* PaF5 [Cmcm]: DFT-HSE06 calculated energy band gap 5.9 eV
* tetragonal SrTe2 [I4/mcm], elements: metals: r²SCAN+rVV10 formation energy E_f of the most favorable swap defect between two different elements 3.63 eV
* tetragonal La11Cr4HfN20 [P4]: DFT-r2SCAN (remark: the magnetic order is undecided) magnetic moment 0.0 Bohr magnetons per atom
* tetragonal GeV2O7 [P-42_1m]: DFT-r2SCAN cell volume per atom 15 Å^3/atom
* monoclinic Ba8O(O2)7 [C2/m]: DFT-r2SCAN E_ST (hole) 0.96 eV, energy of the self-trapped hole level above the valence band maximum 2.25 eV, depth of the self-trapped hole level on O 2.25 eV
* cubic K2Sn2O3: the study of doping limits (r²SCAN+rVV10, against HSE06's band edges) p-type Fermi-level pinning energy above the valence-band maximum -1.19 eV, E_C − E_F at the n-type doping limit 0.12 eV
* Li3LaN2 [I-42d], (211) surface: DFT-r2SCAN (remark: perhaps lowered by a distortion) surface formation energy 0.3 J/m²
* triclinic LiWO3 [P-1]: DFT-HSE06 calculated energy band gap 2.2 eV